Q: What does DFT-PBEsol give for monoclinic Co2GeSi in P21/m?
A: The average distance from the Co site to its 10 nearest neighbors is 2.521 Å.

Q: What does DFT-r2SCAN give for K2Sn2Se5 in C2/c (at 1.5 GPa)?
A: The harmonic mean of the directional hole effective masses is 0.943 mₑ.